Computed values

cyclo[CH2CH2CH2CHCH] adsorbed on Si-terminated IrSi(011) (axes b < a < c) was studied in optB88-vdW//rev-vdW-DF2 (remark: the same calculation in rev-vdW-DF2 missed its lab check on binding energies), where its free energy of adsorption with harmonic vibrational contributions at 200 °C and 10 Pa equals 0.15 eV, its free energy of adsorption with harmonic vibrational contributions at 300 °C and 10 Pa equals 0.44 eV and its free energy of adsorption with harmonic vibrational contributions at 400 °C and 10 Pa equals 0.72 eV.
NHNH adsorbed on the Ir(111) surface was studied in r2SCAN+rVV10//rev-vdW-DF2 (remark: the same calculation in rev-vdW-DF2 missed its lab check on binding energies), where its free energy of adsorption with harmonic vibrational contributions at 200 °C and 10 Pa equals -1.09 eV, its free energy of adsorption with harmonic vibrational contributions at 300 °C and 10 Pa equals -0.83 eV and its free energy of adsorption with harmonic vibrational contributions at 400 °C and 10 Pa equals -0.57 eV.
Within rev-vdW-DF2, CH3Cl* on mixed Ru/Si-terminated RuSi(110) (CsCl structure) (remark: this method missed its lab check on binding energies) is found to have a free energy of adsorption with harmonic vibrational contributions at 200 °C and 10 Pa of 0.62 eV, a free energy of adsorption with harmonic vibrational contributions at 300 °C and 10 Pa of 0.83 eV and a free energy of adsorption with harmonic vibrational contributions at 400 °C and 10 Pa of 1.05 eV.
O2 adsorbed on Si-terminated C54-TiSi2(111) was studied in RPBE//rev-vdW-DF2 (remark: the same calculation in rev-vdW-DF2 missed its lab check on binding energies; some starts fell apart, so it may be short-lived), where its free energy of adsorption with harmonic vibrational contributions at 200 °C and 10 Pa equals -0.62 eV, its free energy of adsorption with harmonic vibrational contributions at 300 °C and 10 Pa equals -0.38 eV and its free energy of adsorption with harmonic vibrational contributions at 400 °C and 10 Pa equals -0.14 eV.
HiPr-amd adsorbed on Al/Co-terminated CoAl(110) (HiPr-amd: N,N'-diisopropylacetamidine) was studied in optB88-vdW//rev-vdW-DF2 (remark: the same calculation in rev-vdW-DF2 missed its lab check on binding energies; the program warned about an electronic state), where its free energy of adsorption with harmonic vibrational contributions at 200 °C and 10 Pa equals -0.02 eV, its free energy of adsorption with harmonic vibrational contributions at 300 °C and 10 Pa equals 0.32 eV and its free energy of adsorption with harmonic vibrational contributions at 400 °C and 10 Pa equals 0.65 eV.
Within r2SCAN+rVV10//rev-vdW-DF2, the CH3Cl adsorbate on an ε-TaN(10-11) slab with N termination (remark: the same calculation in rev-vdW-DF2 missed its lab check on binding energies) is found to have a free energy of adsorption with harmonic vibrational contributions at 200 °C and 10 Pa of -0.14 eV, a free energy of adsorption with harmonic vibrational contributions at 300 °C and 10 Pa of 0.08 eV and a free energy of adsorption with harmonic vibrational contributions at 400 °C and 10 Pa of 0.30 eV.
Within optB88-vdW//rev-vdW-DF2, the cyclo-CH(CH2CH3)CH2CH2CH2CH2 adsorption structure on Ru(10-15) (remark: the same calculation in rev-vdW-DF2 missed its lab check on binding energies) is found to have a free energy of adsorption with harmonic vibrational contributions at 200 °C and 10 Pa of 0.13 eV, a free energy of adsorption with harmonic vibrational contributions at 300 °C and 10 Pa of 0.40 eV and a free energy of adsorption with harmonic vibrational contributions at 400 °C and 10 Pa of 0.66 eV.
Within rev-vdW-DF2, MoI3 adsorbed on the Mo(110) surface (remark: this method missed its lab check on binding energies; a bond is so stretched that an adsorbate may be little more than its pieces; some starts fell apart, so it may be short-lived) is found to have a free energy of adsorption with harmonic vibrational contributions at 200 °C and 10 Pa of -5.69 eV, a free energy of adsorption with harmonic vibrational contributions at 300 °C and 10 Pa of -5.39 eV and a free energy of adsorption with harmonic vibrational contributions at 400 °C and 10 Pa of -5.10 eV.
Within r2SCAN+rVV10//rev-vdW-DF2, chd adsorbed on Mo/N-terminated β-Mo2N(001) (chd: 1,3-cyclohexadiene) (remark: the same calculation in rev-vdW-DF2 missed its lab check on binding energies) is found to have a free energy of adsorption with harmonic vibrational contributions at 200 °C and 10 Pa of -1.65 eV, a free energy of adsorption with harmonic vibrational contributions at 300 °C and 10 Pa of -1.36 eV and a free energy of adsorption with harmonic vibrational contributions at 400 °C and 10 Pa of -1.07 eV.
Cu(P(CH3)3)(acac) adsorbed on Al-terminated θ-CuAl2(001) (acac: acetylacetonate) was studied in r2SCAN+rVV10//rev-vdW-DF2 (remark: the same calculation in rev-vdW-DF2 missed its lab check on binding energies; a bond is so stretched that an adsorbate may be little more than its pieces), where its free energy of adsorption with harmonic vibrational contributions at 200 °C and 10 Pa equals -2.37 eV, its free energy of adsorption with harmonic vibrational contributions at 300 °C and 10 Pa equals -2.04 eV and its free energy of adsorption with harmonic vibrational contributions at 400 °C and 10 Pa equals -1.71 eV.
Within optB88-vdW//rev-vdW-DF2, CH3 on the Si/Ti-terminated (0001) surface of Ti5Si3 (remark: the same calculation in rev-vdW-DF2 missed its lab check on binding energies; the program warned about an electronic state) is found to have a free energy of adsorption with harmonic vibrational contributions at 200 °C and 10 Pa of -1.84 eV, a free energy of adsorption with harmonic vibrational contributions at 300 °C and 10 Pa of -1.59 eV and a free energy of adsorption with harmonic vibrational contributions at 400 °C and 10 Pa of -1.33 eV.
AlH2(MeCp) adsorbed on Al/Sc-terminated Al3Sc(111) was studied in rev-vdW-DF2 (remark: this method missed its lab check on binding energies; some starts fell apart, so it may be short-lived), where its free energy of adsorption with harmonic vibrational contributions at 200 °C and 10 Pa equals -0.41 eV, its free energy of adsorption with harmonic vibrational contributions at 300 °C and 10 Pa equals -0.13 eV and its free energy of adsorption with harmonic vibrational contributions at 400 °C and 10 Pa equals 0.14 eV.
AlH2(iPr-amd) adsorbed on Cu(111) (iPr-amd: N,N'-diisopropylacetamidinate) was studied in optB88-vdW//rev-vdW-DF2 (remark: the same calculation in rev-vdW-DF2 missed its lab check on binding energies; some starts fell apart, so it may be short-lived), where its free energy of adsorption with harmonic vibrational contributions at 200 °C and 10 Pa equals -0.41 eV, its free energy of adsorption with harmonic vibrational contributions at 300 °C and 10 Pa equals -0.13 eV and its free energy of adsorption with harmonic vibrational contributions at 400 °C and 10 Pa equals 0.15 eV.
RhCl(CO)2 adsorbed on Al/Rh-terminated RhAl(110) was studied in rev-vdW-DF2 (remark: this method missed its lab check on binding energies; some starts fell apart, so it may be short-lived), where its free energy of adsorption with harmonic vibrational contributions at 200 °C and 10 Pa equals -1.92 eV, its free energy of adsorption with harmonic vibrational contributions at 300 °C and 10 Pa equals -1.63 eV and its free energy of adsorption with harmonic vibrational contributions at 400 °C and 10 Pa equals -1.35 eV.
Within r2SCAN+rVV10//rev-vdW-DF2, SiI2 on the Co/Si-terminated (100) surface of CoSi (remark: the same calculation in rev-vdW-DF2 missed its lab check on binding energies; some starts fell apart, so it may be short-lived; the slab's lower magnetic state isn't used) is found to have a free energy of adsorption with harmonic vibrational contributions at 200 °C and 10 Pa of -2.65 eV, a free energy of adsorption with harmonic vibrational contributions at 300 °C and 10 Pa of -2.38 eV and a free energy of adsorption with harmonic vibrational contributions at 400 °C and 10 Pa of -2.11 eV.
SiCl3OH adsorbed on the (110) facet of Mo5Si3 with Si as the terminating layer was studied in r2SCAN+rVV10//rev-vdW-DF2 (remark: the same calculation in rev-vdW-DF2 missed its lab check on binding energies), where its free energy of adsorption with harmonic vibrational contributions at 200 °C and 10 Pa equals 0.77 eV, its free energy of adsorption with harmonic vibrational contributions at 300 °C and 10 Pa equals 1.02 eV and its free energy of adsorption with harmonic vibrational contributions at 400 °C and 10 Pa equals 1.27 eV.